Simulation summary

| formula | space group | expt. | functional | remark | E_f [eV atom⁻¹] |
|---|---|---|---|---|---|
| Cu3Au3Ag2In6Sn2 | Fmm2 | - | DFT (PBEsol) | - | -0.07 |
| GaNi₅Se₂ | No. 139 | - | MS0 | doubtful: it includes the strain energy of another functional's geometry | -0.35 |
| Sr2AlPbBi4 | Pmma | - | DFT (r2SCAN) | - | -0.40 |
| NSnZr₃ | No. 63 | - | DFT (PBEsol) | - | -1.16 |
| Ge₃Nb₂Si₃W | No. 5 | - | DFT (r2SCAN) | - | -0.27 |
| SrLaAu3 | Cmcm | - | vdW-DF3-opt1 | doubtful: it includes the strain energy of another functional's geometry | -0.79 |
| rock salt ILi | - | formation enthalpy -271.1 kJ/mol (NaCl type, 298 K) | DFT (PBEsol) | - | -1.39 |
| AlAsGaN | No. 17 | - | r2SCAN+rVV10 | - | -0.49 |